## La₂Cu₂AlInGa₄ in No. 25, ε_biax = +1.5% in the (100) plane
MACE-MPA-0 (machine-learned potential) results
energy relative to the unstrained structure: 3.719 meV/atom
average of the two in-plane principal stresses (tension taken as positive): 1.895 GPa

## CdHg₂ZnTe₄ in No. 82, ε_biax = -0.8% in the (001) plane
DFT (PBEsol) results
energy relative to the unstrained structure: 0.652 meV/atom
average of the two in-plane principal stresses (tension taken as positive): -0.366 GPa

## HfZr₂Pt₄Bi₄ in No. 121, applied [100]–[001] shear of +2.25%
DFT (PBEsol) results
energy relative to the unstrained structure: 1.723 meV/atom
τ_shear: 1.019 GPa

## AlAgF₆ in No. 148, under uniaxial strain of -2% in the [0001] direction
DFT (PBEsol) results
energy relative to the unstrained structure: 1.070 meV/atom
uniaxial normal stress (compression negative): -1.187 GPa

## silver thioarsenate (Ag₃AsS₄) in No. 31, applied [100]–[010] shear of +2.25%
DFT (PBEsol) results
energy relative to the unstrained structure: 0.460 meV/atom
τ_shear: 0.302 GPa

## CsRbK₂Pt₂Te₄ in No. 5, ε_biax = +0.5% in the (010) plane
DFT (PBEsol) results
energy relative to the unstrained structure: 0.350 meV/atom
average of the two in-plane principal stresses (tension taken as positive): 0.329 GPa

## Cu₄In₄Se₇S in No. 44, under uniaxial strain of -2.4% in the [010] direction
PET-OMAD-S (machine-learned potential) results
energy relative to the unstrained structure: 2.732 meV/atom
uniaxial normal stress (compression negative): -1.519 GPa

## Cs2InBiI6 in Fm-3m, +3% biaxial strain in the (111) plane, other dimensions held
DFT (PBEsol) results
energy relative to the unstrained structure: 6.689 meV/atom
average of the two in-plane principal stresses (tension taken as positive): 0.727 GPa